First-principles data

Q: What does r2SCAN give for Ga6NP5 in P3m1?
A: The mean atomic volume is 18.8 Å^3/atom.